Formula, Symmetry, Functional, Volume [Å³ per atom]
Rh3IrAl4, P4/mmm, CHGNet 0.3.0 (machine-learned potential), 13.6
Zn6S3SeTe2, Cm, PET-OMat-S (machine-learned potential), 23.8